Computed values

triclinic Na₂TlBiIBr₅ in P1, triclinic; GGA-PBEsol; atomic volume 34.5 Å3/atom
cubic Ti₃Sn in Pm-3m, cubic, (001) biaxial strain, ε = -1.6%; r2SCAN+SOC; atomic volume 17.8 Å3/atom
cubic TaTiWMo in F-43m, cubic; PET-OMat-S (machine-learned potential); wavenumber of the lowest-lying optical phonon at the Brillouin zone centre (negative if imaginary) 136.9 1/cm
Sr2CaFe3Si6 in C2/m; vdW-DF3-opt2; atomic volume 18.0 Å3/atom
tetragonal InAlPBi in P-4m2, tetragonal; M06-SX (remark: doubtful: the k-mesh, or the interpolation on it, may be too coarse); calculated bandgap energy 0.19 eV
Ag3TaSSe3 in R3m, -2.25% biaxial strain in the (0001) plane; rev-vdW-DF2; atomic volume 28.9 Å3/atom
orthorhombic Al₃Ga₂PAs₄ in Imm2, orthorhombic, at a pressure of 0.5 GPa; HSE; first-shell P bond distance (max.) 2.396 Å; volumetric change -0.636 %
monoclinic IBrCl₂ in Cm, monoclinic; rVV10; highest Γ-point phonon frequency of the simulation cell 275.3 1/cm
trigonal LaTiPt₂Ge₂ in P-3m1, trigonal; HSE; bulk elastic modulus 133 GPa
rhombohedral rubidium niobate in R3m, rhombohedral; RPA@r2SCAN; formation energy per atom -2.64 eV/atom
hexagonal TiCoGe in P6₃/mmc, hexagonal; LDA; mean density of states in a window of roughly ±0.2 eV centred on EF 0.793 states/eV per atom
orthorhombic AIS in Pmn2₁, orthorhombic; GGA-PBEsol; formation energy per atom -0.37 eV/atom